Simulation summary

| Formula | Space group | System | Functional | Result |
|---|---|---|---|---|
| Pb2ZrTiN4 | P4mm | - | PET-MAD-S 1.6 (machine-learned potential) | volume per atom 15.3 Å³ per atom |
| PbHg4Te5 | I-4m2 | - | PET-OMat-S (machine-learned potential) | formation energy from the elements -0.16 eV per atom |
| C24H12Cl4N4O2S8 | P-1 | under 6 GPa pressure | HSE06+D3(BJ) | calculated bandgap energy 0.00 eV |
| K2BiRuO6 | Fm-3m | - | r2SCAN+SOC | net spin moment 0.11 Bohr magnetons per atom |
| Ga5N2PAs2 | R3m | - | PBEsol | near-Fermi-level density of states (DOS, window half-width ≈ 0.2 eV) 0.055 states/eV per atom |
| Fe2Ir3 | C2/m | spin spiral, turn angle 120° | PBEsol | net spin moment 0.00 Bohr magnetons per atom |
| ordered Ga2BiSe0.5S0.5 | I-4m2 | - | HSE06 | near-Fermi-level density of states (DOS, window half-width ≈ 0.2 eV) 0.246 states/eV per atom |
| ReGe | P213 | - | HSE06 | calculated bandgap energy 0.00 eV |
| InAsS | C2/m | - | rev-vdW-DF2 | formation energy from the elements -0.35 eV per atom |
| Cs4MgCdGe2 | C2/m | - | r2SCAN | directionally averaged hole effective mass (harmonic mean) 0.756 m0; modulus of rigidity (Hill average) 5.42 GPa; Young's modulus (Voigt–Reuss–Hill average) 14.22 GPa; isotropic Poisson ratio (VRH) 0.311; longitudinal sound velocity vl (polycrystalline) 2.219 km s⁻¹ |
| Pt2Mg3 | P-3m1 | - | r2SCAN | D_calc 8.382 g/cm3; average nearest-neighbor distance ⟨dNN⟩ 2.677 Å; a-axis lattice constant 4.442 Å; lattice constant c 5.369 Å; average Mg-site bond length (first coordination sphere) 2.885 Å |
| ordered Zr0.5Ti0.5Pd | P4/mmm | -1.5% (001) biaxial strain, out-of-plane dimension fixed | HSE06 | calculated bandgap energy 0.00 eV |